GeSiO<sub>4</sub>(100) slab [#113], 8.7 Å film by PBEsol+D3(BJ) -> E<sub>vac</sub> − E<sub>VBM</sub> 8.36 eV
Sc<sub>2</sub>In<sub>3</sub>AlN<sub>6</sub> (scandium indium aluminum nitride) [#12], (010) facet, 9.6 Å film by DFT (r2SCAN) -> E<sub>vac</sub> − E<sub>VBM</sub> 4.04 eV
In4AlAs5 [I-4m2], (100) surface, 8.5 Å film by DFT-PBEsol -> E<sub>vac</sub> − E<sub>VBM</sub> 4.97 eV
SnSiO<sub>4</sub>(100) slab [#113], 4.5 Å film by HSE06@PBE -> E<sub>vac</sub> − E<sub>VBM</sub> 9.30 eV
Ga8Se7S [Cm], sheet, 1 layer by HSE06@PBE (remark: doubtful) -> E<sub>vac</sub> − E<sub>VBM</sub> 6.32 eV
lead selenide, film, in (001) orientation,, about 9 Å thick, with Ge for the outermost Pb by DFT (LDA) -> E<sub>vac</sub> − E<sub>VBM</sub> 5.37 eV
InGaSeTe [#8], ultrathin sheet, 1 layer by DFT (r2SCAN) (remark: doubtful) -> E<sub>vac</sub> − E<sub>VBM</sub> 5.62 eV
ScGaO3 [C2/m], (001) surface, 17.6 Å film by DFT-PBE -> E<sub>vac</sub> − E<sub>VBM</sub> 6.53 eV
beta-silicon nitride(0001) slab [#176], 7.3 Å film by HSE06@PBE -> E<sub>vac</sub> − E<sub>VBM</sub> 6.69 eV
Pb2SSe [C2/m], (010) surface, 4.2 Å film by DFT-PBEsol -> E<sub>vac</sub> − E<sub>VBM</sub> 4.67 eV
In2SbI [P63mc], sheet, 1 layer by PBE+D3(BJ) (remark: doubtful) -> E<sub>vac</sub> − E<sub>VBM</sub> 4.63 eV
Ga2Al3Sb5 [C2], (100) surface, 4.9 Å film by r2SCAN+rVV10 -> E<sub>vac</sub> − E<sub>VBM</sub> 4.67 eV